Calculated properties

Crystal  System  Method  Remark  Result
gaseous VOBr3  name: tribromooxovanadium  binary-encounter-Bethe (BEB) theory on G0W0 levels//ωB97X-D3(BJ)  not checked against measurements  peak total electron-impact ionization cross section 16.9 Å²; electron energy at the peak of the ionization cross section 68 eV
gaseous Ge(vinyl)2  name: divinylgermanium  binary-encounter-Bethe (BEB) theory on G0W0 levels//ωB97X-D3(BJ)  this method missed its lab check  peak total electron-impact ionization cross section 14.7 Å²
gaseous SiMe(SH)  name: methyl(sulfanyl)silicon  binary-encounter-Bethe (BEB) theory on G0W0 levels//ωB97X-D3(BJ)  this method missed its lab check  peak total electron-impact ionization cross section 11.5 Å²
gaseous ReI  name: rhenium monoiodide  binary-encounter-Bethe (BEB) theory on G0W0 levels//ωB97X-D3(BJ)  not checked against measurements; a ground state's spin is unsure  peak total electron-impact ionization cross section 12.2 Å²; electron energy at the peak of the ionization cross section 54 eV
gaseous Y(OAc)3  name: tris(acetato)yttrium  binary-encounter-Bethe (BEB) theory on G0W0 levels//ωB97X-D3(BJ)  not checked against measurements  peak total electron-impact ionization cross section 27.1 Å²; electron energy at the peak of the ionization cross section 88 eV
gaseous SiH(NH2)  name: amidohydridosilicon  binary-encounter-Bethe (BEB) theory on Hartree-Fock orbitals with an ωB97M-V threshold  this method missed its lab check  peak total electron-impact ionization cross section 6.64 Å²
gaseous [LiH]2  name: lithium hydride dimer  binary-encounter-Bethe (BEB) theory on Hartree-Fock orbitals with an ωB97M-V threshold  this method missed its lab check  peak total electron-impact ionization cross section 5.62 Å²
gaseous WCl(NH2)  name: amidochlorotungsten  binary-encounter-Bethe (BEB) theory on G0W0 levels//ωB97X-D3(BJ)  not checked against measurements; a ground state's spin is unsure  peak total electron-impact ionization cross section 13.0 Å²; electron energy at the peak of the ionization cross section 66 eV
gaseous GaH2(OtBu)  name: (tert-butoxo)dihydridogallium  binary-encounter-Bethe (BEB) theory on Hartree-Fock orbitals with an ωB97M-V threshold  this method missed its lab check  peak total electron-impact ionization cross section 15.5 Å²
gaseous SiCpCl2  name: dichloro(cyclopentadienyl)silicon  binary-encounter-Bethe (BEB) theory on G0W0 levels//ωB97X-D3(BJ)  this method missed its lab check  peak total electron-impact ionization cross section 21.9 Å²
gaseous SnF4(NHMe2)  name: (dimethylamine)tetrafluorotin  binary-encounter-Bethe (BEB) theory on Hartree-Fock orbitals with an ωB97M-V threshold  this method missed its lab check  peak total electron-impact ionization cross section 13.2 Å²
gaseous ZnMe(SH)  name: methyl(sulfanyl)zinc  binary-encounter-Bethe (BEB) theory on G0W0 levels//ωB97X-D3(BJ)  this method missed its lab check  peak total electron-impact ionization cross section 10.5 Å²
gaseous GeMe3(OH)  name: hydroxytrimethylgermane  binary-encounter-Bethe (BEB) theory on G0W0 levels//ωB97X-D3(BJ)  this method missed its lab check  peak total electron-impact ionization cross section 15.1 Å²
gaseous VO(OMe)3  name: trimethoxooxovanadium  binary-encounter-Bethe (BEB) theory on G0W0 levels//ωB97X-D3(BJ)  not checked against measurements  peak total electron-impact ionization cross section 19.6 Å²; electron energy at the peak of the ionization cross section 86 eV
gaseous SbOBr2  name: dibromooxoantimony  binary-encounter-Bethe (BEB) theory on Hartree-Fock orbitals with an ωB97M-V threshold  this method missed its lab check; its ionization threshold is unsure  peak total electron-impact ionization cross section 12.8 Å²
gaseous Si(NMe2)(OMe)  name: (dimethylamido)(methoxo)silicon  binary-encounter-Bethe (BEB) theory on G0W0 levels//ωB97X-D3(BJ)  this method missed its lab check  peak total electron-impact ionization cross section 16.7 Å²
gaseous Ir(thd)(CO)2  name: dicarbonyl(2,2,6,6-tetramethyl-3,5-heptanedionato)iridium  binary-encounter-Bethe (BEB) theory on G0W0 levels//ωB97X-D3(BJ)  not checked against measurements  peak total electron-impact ionization cross section 45.4 Å²; electron energy at the peak of the ionization cross section 78 eV
gaseous ZrF2(NH2)  name: amidodifluorozirconium  binary-encounter-Bethe (BEB) theory on G0W0 levels//ωB97X-D3(BJ)  not checked against measurements  peak total electron-impact ionization cross section 9.83 Å²; electron energy at the peak of the ionization cross section 88 eV
gaseous GaMe2(nBu)  name: butyldimethylgallium  binary-encounter-Bethe (BEB) theory on G0W0 levels//ωB97X-D3(BJ)  this method missed its lab check  peak total electron-impact ionization cross section 21.9 Å²
gaseous BMe2(NCO)  name: (isocyanato)dimethylborane  binary-encounter-Bethe (BEB) theory on Hartree-Fock orbitals with an ωB97M-V threshold  this method missed its lab check  peak total electron-impact ionization cross section 11.3 Å²
gaseous Ni(EtCp)H  name: (ethylcyclopentadienyl)hydridonickel  binary-encounter-Bethe (BEB) theory on G0W0 levels//ωB97X-D3(BJ)  not checked against measurements  peak total electron-impact ionization cross section 20.7 Å²; electron energy at the peak of the ionization cross section 82 eV
gaseous Co(NO)  name: nitrosylcobalt  binary-encounter-Bethe (BEB) theory on G0W0 levels//ωB97X-D3(BJ)  not checked against measurements; a ground state's spin is unsure; spin-contaminated; lacks the spin-orbit correction  peak total electron-impact ionization cross section 7.96 Å²; electron energy at the peak of the ionization cross section 97 eV
gaseous Si(NEt2)(OMe)2  name: (diethylamido)dimethoxosilicon  binary-encounter-Bethe (BEB) theory on G0W0 levels//ωB97X-D3(BJ)  this method missed its lab check  peak total electron-impact ionization cross section 27.1 Å²
gaseous SiHFCl2  name: dichlorofluorosilane  binary-encounter-Bethe (BEB) theory on G0W0 levels//ωB97X-D3(BJ)  this method missed its lab check  peak total electron-impact ionization cross section 10.2 Å²